r2SCAN-D4/SMD//B3LYP-D4 predicts that the aqueous cleavage of the Si-O bond of the silicon oxynitride cluster model Si(NH2)2(OH)-OSiH3 by F⁻ with NH4⁺ (1 M pre-complexed etchant, +3 explicit H2O, associative route) (remark: this method missed its lab check) has a G(reactant complex) − G(separated reactants) at 25 °C of 10.0 kJ mol⁻¹, a Gibbs free energy of the first transition state (Si-O bond formation and H transfer) relative to the separated reactants at 25 °C of 55.1 kJ mol⁻¹, a Gibbs free energy of the first intermediate (adduct) relative to the separated reactants at 25 °C of -5.6 kJ mol⁻¹, a TS2 free energy referenced to the free reactants (H-transfer step, T = 25 °C) of 14.8 kJ mol⁻¹, a ΔG(IM2) relative to isolated reactants (adduct, T = 25 °C) of -14.1 kJ mol⁻¹ and a relative Gibbs energy of the third transition state (Si-F bond formation, 25 °C, separated reactants = 0) of 20.5 kJ mol⁻¹.
LDA gives rock salt-type ZnS:Mg (50% of cations) (no applied stress, one SQS realization with cell contents Zn24Mg24S48) (remark: the same calculation in r2SCAN+rVV10 missed its lab check) a relative energy with respect to the wurtzite phase of 194.6 meV per formula unit.
PBEsol ΔSCF on r2SCAN+rVV10 geometries gives an Al atom (in AlCl2; bonded to 2 Cl, and to 2 Al of the surface) of the adsorbed product of the step AlCl3 → AlCl2* + Cl* on bare Al(111) (coverage 0.91 per nm²) (remark: its lab check passed, but had no case like this; the product may have lower forms) a binding energy of the Al 2p3/2 photoemission line (zero at the Fermi level, calibrated using one measured line) of 73.41 eV and an Al 2p3/2 relative binding energy (substrate line set to zero) of 0.77 eV.
LAK + Landauer transport predicts that Ru at the bcc Mo Σ5(001) twist boundary (substituted for Mo, areal solute concentration 1.01 atoms/nm²) (remark: the same calculation in r2SCAN missed its lab check on pure metals' clean boundaries; may not be converged) has a solute-induced increase in specific grain boundary resistance of 0.040 fΩ m², an AR of 1.23 fΩ m², an electron reflection coefficient R (mean) of 59.5 % and a G/A (Landauer) of 0.4845 ×10¹⁵ S/m².
r2SCAN+rVV10 gives one NO molecule in amorphous SiO2 with one OH group to six Si (modelled as Si36O75H6) (at one cell's bottleneck, centred 2.35 Å from the nearest atom of the undisturbed glass, closest contact N to O 2.58 Å, at the transition state) (remark: the glass is a bond-switching model; the search can miss sites where the gas takes an electron or reacts) a q_Bader(molecule) of -0.03 e, an integrated spin density on the molecule divided by the free-molecule value of 0.97, a molecular bond distance d_mol of 1.167 Å, a largest single-atom displacement of the glass network of 0.28 Å and a deformation energy of the glass of 0.11 eV.
transition-state theory on RPBE//r2SCAN+rVV10 gives the reaction TiCl4 → TiCl3* + Cl* (dissociative adsorption) on clean Co(0001) (surface cell area 0.84 nm²) (remark: r2SCAN+rVV10 missed its lab check on barriers) a log₁₀ of the first-order rate constant for reaction from the adsorbed state, in s⁻¹, at 100 °C of 9.5, a log₁₀ of the first-order rate constant for reaction from the adsorbed state, in s⁻¹, at 200 °C of 10.2, a log₁₀ of the first-order rate constant for reaction from the adsorbed state, in s⁻¹, at 300 °C of 10.7 and a log₁₀ of the first-order rate constant for reaction from the adsorbed state, in s⁻¹, at 400 °C of 11.0.
HSE06 predicts that the Li–Mg complex (LiZn–MgZn) in IGZO (P2/m) (Ga and Zn ordered in rows, charge +1, spin 1, about Cs symmetry, nucleus: O with 1 Ga at 1.92 Å, 1 Li at 1.99 Å and 1 Zn at 2.04 Å, with the most spin, mean of 2 alike) has an isotropic hyperfine interaction with the oxygen-17 nucleus of -25.3 MHz, an electron–nuclear dipolar coupling constant T for ¹⁷O (A∥ = A_iso + 2T) of -63.6 MHz, a ¹⁷O nuclear quadrupole coupling e²Qq/h of -13.8 MHz, a η_EFG of 0.36, a site spin magnetisation (Voronoi-cell integration) of 0.844 electrons and a local s-channel spin population (PAW-sphere projection) of 0.012 electrons.
r2SCAN gives a Zn atom (bonded to 4 O at 1.87 to 2.13 Å) in amorphous In-Zn-O with In:Zn = 1:2 (sample 6, generated by quenching, no defect introduced) (remark: such values missed their lab check; a learned potential made the glass) a ⁶⁷Zn quadrupolar coupling constant C_Q of -26.4 MHz and a quadrupolar asymmetry of 0.25.
r2SCAN on r2SCAN+rVV10 geometries gives a C atom (in a molecule with no bond to the surface; bonded to 3 H and Si; one of 3 alike) of intact adsorbed SiMe3(NMe2) on amorphous Si3N4 with areal densities of 4.3 × 10¹⁴ NH2/cm² and 4.3 × 10¹⁴ NH/cm² (surface coverage 0.86 nm⁻²) (remark: one small patch, and a learned potential made the glass; the surface is metastable, as it has a lower form) a C Bader charge (ground state) of -0.74 e, a QTAIM charge of C in the presence of the core hole, including the hole's charge of -1.39 e and an adsorbate Bader electron gain in the core-hole state (overstates charge transfer) of 0.05.
LAK on r2SCAN geometries predicts that an O atom (bonded to 1 In and 3 Zn; 3.13 Å from the defect) at an O vacancy (charge 0; the missing O was bonded to 1 In and 3 Zn; nearest metals Zn at 1.5 Å, Zn at 1.5 Å, In at 2.1 Å, Zn at 2.5 Å and Zn at 3.0 Å) in amorphous In-Zn oxide (In:Zn = 1:3) (remark: such values missed their lab check; a learned potential made the glass; it may ionize in a larger cell) has a ¹⁷O quadrupole coupling constant (C_Q) of 2.01 MHz.
LAK on r2SCAN geometries predicts that a Ga atom (bonded to 5 O; 3.23 Å from the defect) at an O vacancy holding one H (charge -1; as H on metal; the missing O was bonded to 1 In and 2 Ga; nearest metals Ga at 1.7 Å, Ga at 1.9 Å, In at 2.2 Å, In at 3.2 Å and Ga at 3.5 Å) in amorphous In-Ga-O with In:Ga = 1:2 (remark: such values missed their lab check; a learned potential made the glass; the structure isn't a minimum in HSE06; metals trap two of the electrons, and in HSE06 such forms are almost never as stable as charge +1) has a NQCC C_Q for Ga-71 of 12.0 MHz.
RPBE//rev-vdW-DF2 predicts that the reaction Cu(hfac)(cod)* → Cu(cyclo[CH2CH2CHCHCH2CHCHCH])(hfac)* + H* on Al-terminated θ-CuAl2(001) precovered with 13.7 H per nm² (1.83 nm² cell, cod: 1,5-cyclooctadiene, hfac: hexafluoroacetylacetonate) (remark: the surface itself rearranges; the layer rearranges into a higher form than its reference, and a lower one may exist; may include a further rebuilding of the surface; any barrier to entering the layer is left out) has a transition-state energy relative to the gas-phase reactant of 1.55 eV.
optB86b-vdW on r2SCAN geometries predicts that Fe(i) migration in hafnium (P6_3/mmc) (remark: not checked against measurements) has a dissolution energy of Fe at the rate-limiting saddle point (reference: bulk iron) of 1.61 eV.
ωB97M-V/SMD//B3LYP-D4 predicts that the intermediate in the aqueous oxidation of the Si-Si bond of Si(SiH3)2F-SiH3 (a cluster model of silicon) by peracetic acid with HF (3 further explicit waters, etchant at 1 mol/L, its parts already together, multistep oxidation; at this point: adduct) has a WBI of the Si–Si bond to the leaving group of 0.94, an intrinsic atomic orbital (IAO) charge on the Si center of 0.57 e, an IAO atomic charge on the departing Si atom of 0.36 e and a Wiberg index of the Si–O bond just formed of 0.34.
r2SCAN+rVV10 gives the reaction Fe(CO)5 → Fe(CO)4* + CO (neutral ligand's displacement) on hydroxylated (-111) surface of monoclinic HfO2, bearing 2.3 terminal and 2.3 bridging OH groups per square nanometre (surface cell area 1.31 nm²) a ZPE contribution to the surface reaction barrier Ea, referenced to the adsorbed reactant of -0.07 eV, a ΔZPE of the transition state relative to the separated reactants of -0.03 eV, a zero-point correction to E_ads before reaction of 0.03 eV and a ΔZPE of reaction (separated reactants → separated products) of -0.08 eV.
HSE06 on r2SCAN geometries predicts that an In atom (bonded to 5 O; to 6 O without the defect; 3.99 Å from the defect) at an O vacancy holding one H (charge -1; as H on metal; the missing O was bonded to 1 In and 2 Ga; nearest metals Ga at 1.7 Å, In at 2.0 Å, Ga at 3.0 Å, Ga at 3.5 Å and Ga at 3.5 Å) in amorphous In-Ga-O with In:Ga = 1:1 (remark: such values missed their lab check, which had only other elements; a learned potential made the glass; it may ionize in a larger cell; metals trap two of the electrons, and in HSE06 such forms are almost never as stable as charge +1; includes a lasting rearrangement of the glass) has a ¹¹⁵In NMR quadrupolar coupling parameter C_Q of 303 MHz.
HSE06 on r2SCAN+rVV10 geometries gives rock salt-type AlN:Be,Ge (4.17% Be, 4.17% Ge, relative to all cations) (no applied stress, one SQS realization with cell contents Al44Be2Ge2N48) (remark: not checked against measurements) a VBM relative to wurtzite, aligned at the anions of 0.75 eV and a conduction band minimum relative to that of the wurtzite phase, anion-aligned of -0.02 eV.
HSE06 predicts that V_As near the Al2O3/As-terminated In0.5Ga0.5As(001) interface (6.8 Å from interface 1 toward the In0.5Ga0.5As bulk, top As-terminated (001) In0.5Ga0.5As/Al2O3 boundary, bonds to 2 Ga + 2 In) (remark: one site in one model; one charge is only metastable; includes a wider rearrangement of the stack; this method missed its lab check; includes rebonding) has a defect transition level above the valence band of In0.5Ga0.5As for charge -2 → -1, without lattice relaxation after the transition of 0.46 eV, a reorganization energy in the final charge state, q = -2 → -1 of 0.64 eV and a configuration-coordinate difference ΔQ between the -1 and -2 charge states of 20.8 amu^½ Å.
RPBE predicts that a 3-atom Ti cluster on bare C54-TiSi2(001) (lowest form found, including any reaction with the surface) (remark: the same calculation in r2SCAN+rVV10 missed its lab check; may include a change of the surface itself; it reacts with the surface, and a lower structure may well be missing; the thin slab distorts; the surface is metastable, as it has a lower form) has a cluster binding energy per atom vs. separated adatoms on the surface (positive = bound) of -1.64 eV, an energy per metal atom referenced to the bulk phase of the metal of -0.14 eV and an energy released per atom on forming the adsorbed cluster from free gas-phase atoms (positive if exothermic) of 4.95 eV.
r2SCAN+rVV10 gives a shorted capacitor of polar (Pca21) HfO2 (111) between Ru(0001) electrodes (6 cation planes thick, hcp Ru strained to fit the film, abrupt single-domain model, polarization counted from cubic fluorite, with 1/2 F added for each outermost cation at its top interface, polarized away from the top interface) (remark: not checked against measurements) a Δ(E_CBM − EF) at the top interface relative to the stoichiometric termination of 0.47 eV.
RPBE predicts that an isolated Ti adatom at the A step of stepped Cu(111) (square microfacet) (remark: the adatom is metastable, as it's lower once it enters or rearranges the surface) has a ΔE(terrace → step foot) of -0.719 eV.
HSE06 on r2SCAN+rVV10 geometries predicts that polar orthorhombic (Pca21) Hf0.5Zr0.5O2 with Lu on 6.25% of the cation sites and compensating vacancies on 1.56% of the O sites ((001) film at +2% biaxial strain, one quasi-random Hf15Zr15Lu2O63 cell, lowest unconstrained path found for polarization reversal in 32 formula units) (remark: not checked against measurements; the path passes a structure below both polar states) has a ferroelectric switching barrier of 4.5 meV per formula unit.
transition-state theory on rev-vdW-DF2//r2SCAN+rVV10 gives the reaction O-H* + SiMe2Cl2 → O-SiMe2Cl* + HCl (first ligand exchange) on α-cristobalite SiO2(101) with a single-silanol density of 4.9 nm⁻² (1.63 nm² surface cell) (remark: r2SCAN+rVV10 missed its lab check on barriers) a log10 of the pseudo-first-order rate constant (s⁻¹) for reaction of a free site with the gas at 1 Torr and 100 °C of -5.9, a log10 of the pseudo-first-order rate constant (s⁻¹) for reaction of a free site with the gas at 1 Torr and 200 °C of -4.6, a log10 of the pseudo-first-order rate constant (s⁻¹) for reaction of a free site with the gas at 1 Torr and 300 °C of -3.7, a log10 of the pseudo-first-order rate constant (s⁻¹) for reaction of a free site with the gas at 1 Torr and 400 °C of -3.1, a log10 of the first-order rate constant in s⁻¹ for barrier crossing from the adsorbed state at 100 °C of 0.5 and a log10 of the first-order rate constant in s⁻¹ for barrier crossing from the adsorbed state at 200 °C of 3.0.
r2SCAN predicts that Se-doped AlN (P63mc, 6.25% of N sites substituted, 3.0×10²¹ cm⁻³) (periodic neutral impurities, r2SCAN lattice of the undoped host, spin-orbit coupling neglected) (remark: not checked against measurements; the structure may be peculiar to so small a cell) has a calculated band centre of the majority-spin Se p impurity band in the band gap above the VBM of 0.03 eV, a calculated minimum energy of the majority-spin Se p impurity band in the band gap, measured from the valence-band edge of -0.78 eV, a calculated top of the spin-majority Se p states within the gap relative to the valence band maximum of 0.51 eV, an electron occupancy of the spin-up (majority) Se p level in the gap of 100 % and a Se projection of the majority-spin Se p-like in-gap band of 33 %.
r2SCAN on HSE06 geometries predicts that the Ca–Ga complex (CaAl–GaAl) in 2H-aluminum nitride (charge +1, spin 1, about C1 symmetry, nucleus: Al with 4 N at 1.86 to 1.91 Å, 5.27 Å from the atom with the most spin) has a ²⁷Al quadrupolar coupling constant of 5.82 MHz and a site spin magnetisation (Voronoi-cell integration) of -0.005 electrons.
ωB97M-V//r2SCAN+rVV10 gives the reaction ZnBr2* → ZnBr2(g) at the added Zn atom (originally bonded to 5 F) on ZnF2(110) with a single ZnF2 unit added (surface unit cell of 1.65 nm²) (remark: not checked against measurements) an etch product desorption energy of 1.74 eV.
HSE06 predicts that the La–Y complex (LaAl–YAl) in alpha-alumina (+1 charge state, S = 1/2, symmetry close to C1) has a total spin population on the Al atoms of -0.01 electrons, a total spin population on the La atoms of 0.03 electrons, a total spin population on the O atoms of 0.98 electrons and a total spin population on the Y atoms of -0.01 electrons.
ωB97M-V/SMD//B3LYP-D4 predicts that the breaking of the Si-Ge bond in a cluster model of SiGe, Si(OH)F2-GeH3, on reaction with OH⁻ in the aqueous phase (1 M etchant, 3 more waters treated explicitly, associative channel) (remark: this method missed its lab check; ωB97M-V's barriers for Ge and SiGe are far above those from measured etch rates) has a gas-phase ΔEel part of the activation Gibbs energy at 25 °C of 54.7 kJ mol⁻¹, an implicit solvation term in ΔG‡ (25 °C) of -1.7 kJ mol⁻¹, a zero-point component ΔE_ZPE of the Gibbs activation energy at 25 °C of -9.9 kJ mol⁻¹, a thermal enthalpy term ΔH‡_therm of the Gibbs energy of activation at 25 °C of -5.0 kJ mol⁻¹ and an entropic barrier −TΔS‡ at 25 °C of 11.4 kJ mol⁻¹.
HSE06 (partly with r2SCAN force constants) + T-matrix and Boltzmann transport gives Pb incorporated on the In sublattice (PbIn) in bixbyite indium oxide (Ia-3) (In site with C2 symmetry, charge state +1, free-carrier scattering neglected, defect concentration 1 × 10²⁰ cm⁻³) (remark: the same calculation in r2SCAN missed its lab check on dopants that give free carriers; the defect's scattering is probably a little low) a defect contribution to the mean phonon scattering rate at 0.5 THz of 0.012 ns⁻¹, a defect contribution to the mean phonon scattering rate at 1 THz of 0.20 ns⁻¹, a defect contribution to the mean phonon scattering rate at 1.5 THz of 1.2 ns⁻¹, a defect contribution to the mean phonon scattering rate at 2 THz of 5.5 ns⁻¹, a defect contribution to the mean phonon scattering rate at 3 THz of 34 ns⁻¹ and a defect contribution to the mean phonon scattering rate at 4 THz of 31 ns⁻¹.
HSE06-D3(BJ)//r2SCAN+rVV10 predicts that the etch step F2(g) → F (on a further Ge and a further Si) + F (on the site's neighbour Si), with the surface's Ge-Si parted (the first reaction of F2 near the Ge-Si dimer bond of (*Ge)(*Si)(*SiF)GeF) on Si0.5Ge0.5(100)-2×1 with one F saturating the dangling bond of each dimer atom (at a site with one Ge that starts bonded to F at 1.75, Si at 2.40, Si at 2.47 and Ge at 2.44 Å, 1.22 nm² cell) (remark: r2SCAN+rVV10 missed its lab check on barriers; another bond may react more easily; one random arrangement of the alloy; the saddle may be that of another motion) has an activation energy from the adsorbed state of -0.04 eV, an ETS (relative to separated reactants) of -0.04 eV, an activation energy of the reverse reaction of 6.33 eV and an effective barrier (largest energy rise from an earlier to a later state along the pathway) of 0.00 eV.
HSE06 ΔSCF on r2SCAN geometries predicts that S on As's site next to Si on Ga's site in zinc-blende GaAs (F-43m) (charge 0, atom: S with 3 Ga at 2.34 to 2.35 Å, part of the defect) (remark: such values missed their lab check, which had only other elements; one k-point can split like atoms by about 0.3 eV) has a S 2p core-level binding energy shift relative to substitutional S on the As site in charge state +1 of -1.23 eV.
r2SCAN gives N on C's site at the 90° Shockley partial in C (Fd-3m) (Burgers vector 1/6⟨112⟩, line along ⟨110⟩, glide plane (111), core structure: glide set, with the double-period reconstruction, one defect per 10.1 Å of line) (remark: this method missed its lab check in Si) a segregation energy to the dislocation with EF at VBM + 0.01 eV, sign chosen so that positive means attraction of 0.41 eV and a segregation energy to the dislocation with EF at VBM + 3.88 eV, sign chosen so that positive means attraction of 3.03 eV.